Simulation summary

Compound & Space group & Method & Remark & Result & experiment \\
\hline
cubic AlP & - & DFT (LDA) & - & orientationally averaged electronic relative permittivity ε$_{r}$,∞ 8.321; directionally averaged long-wavelength refractive index 2.885; birefringence (n$_{e}$ − n$_{o}$) 0.000 & electronic permittivity = 7.54, refractive index = 3 (zincblende, 300 K) \\
ZrGeO4 & P-4m2 & DFT (LDA) & doubtful & orientationally averaged electronic relative permittivity ε$_{r}$,∞ 5.977; directionally averaged long-wavelength refractive index 2.445 & - \\
CdS & P6$_{3}$mc & DFT (PBE) & doubtful & orientationally averaged electronic relative permittivity ε$_{r}$,∞ 6.214; directionally averaged long-wavelength refractive index 2.493 & CdS (phase not stated): refractive index = 2.5 (average index, visible); CdS (wurtzite, P63mc): electronic permittivity = 5.2 (averaged) \\
Rb2FBr & P4/mbm & r²SCAN+D3(BJ)-ATM & - & orientationally averaged electronic relative permittivity ε$_{r}$,∞ 2.291 & - \\